We ran PET-MAD-S 1.6 (machine-learned potential) on monoclinic As3NNb4 (space group C2) (remark: doubtful: the cell and its end members may not have kept one structure) and found that its NbN–NbAs mixing energy (I41md endmembers as reference) is 293.0 meV per atom.